DFT results

CdNaRbO2 [No. 62] / DD-r²SCANH with spin-orbit coupling / calculated band-gap energy: 3.89 eV
AuTlF4 [No. 127] / an optimally tuned hybrid with spin-orbit coupling / calculated band-gap energy: 4.85 eV
ScYO3 [No. 161] / DFT-HSE06 / calculated band-gap energy: 6.27 eV [measured: ScYO3 (phase not stated): band gap 5.8 eV (film, co-sputtered on Ge)]
NaSe [No. 194] / DFT-HSE06 / calculated band-gap energy: 1.48 eV
Sn2MgF6 [No. 15] / DFT-HSE06 / calculated band-gap energy: 4.98 eV
Lu2Ca2S5 [No. 38] / r²SCAN+rVV10 / calculated band-gap energy: 0.87 eV
InMgPTe [No. 31] / HSEsol / calculated band-gap energy: 1.88 eV
Ca2YSbO6 [C2/m] / r²SCANh / calculated band-gap energy: 5.56 eV
In2Ba3O5Cl2 [No. 139] / an optimally tuned hybrid with spin-orbit coupling / calculated band-gap energy: 3.65 eV
rhombohedral BiI3 [No. 148] / G0W0 with spin-orbit coupling / calculated band-gap energy: 2.34 eV [measured: band gap 1.73 eV (trigonal layered, bulk)]
CsYHgO3 [Cmcm] / DFT-HSE06 / calculated band-gap energy: 3.69 eV
InNaTe2 [No. 119] / HSEsol / calculated band-gap energy: 1.04 eV
CoU [No. 199] / DFT-PBE / calculated band-gap energy: 0.00 eV
BaSb2O6 [No. 162] / DFT-HSE06 / calculated band-gap energy: 4.79 eV
K6AsI3 [No. 146] / DFT-PBE / calculated band-gap energy: 0.51 eV
La2O5Te [No. 2] / DFT-PBE / calculated band-gap energy: 3.42 eV
LiThON [Pnma] / DFT-r2SCAN / calculated band-gap energy: 3.34 eV
KCu2NbS4 [Ama2] / DFT-HSE06 / calculated band-gap energy: 2.68 eV
ZrScSi2 [No. 11] / DFT-r2SCAN / calculated band-gap energy: 0.00 eV
MgGeB2O6 [No. 149] / DFT-r2SCAN / calculated band-gap energy: 3.37 eV
PtCs2P2 [No. 12] / DFT-HSE06 / calculated band-gap energy: 1.67 eV
Tl3V2Br9 [P63/mmc] / r²SCAN+U+rVV10 / calculated band-gap energy: 1.01 eV
YSbO4 [No. 13] / DFT-r2SCAN / calculated band-gap energy: 3.32 eV
AlKSi3O8 [No. 5] / r²SCAN0 / calculated band-gap energy: 7.85 eV